Calculated properties

Within PBEsol, CoP4 (Immm) is found to have a mean density of states in a window of roughly ±0.2 eV centred on E_F of 0.459 states/eV per atom.
Within PBEsol, AgNi2Al (F-43m) is found to have a mean atomic volume of 12.7 A^3/atom.
ordered Sc0.75In0.25N (R-3m) (+2.4% uniaxial deformation along [0001]) was studied in PBEsol, where its mean atomic volume equals 11.7 A^3/atom.
K2CoI4 (P21/m) (+0.8% biaxial strain in the (001) plane) was studied in PBEsol, where its magnetic moment per atom equals 0.43 μ_B/atom.